Computed values

Calculations on ReW3S7Te (P3m1) with HSE06+D3(BJ) (remark: doubtful) yield a density of states within about 0.4 eV of the Fermi energy of 0.182 states/eV per atom, a spin polarisation near the Fermi level of 44.26 % and a largest local spin magnetic moment μ_spin of 0.632 Bohr magnetons.
With GGA-PBEsol, we obtain for Mn1 Ti1 Zr6 (P-6m2, no. 187) a volume per atom of 20.5 Å³ per atom.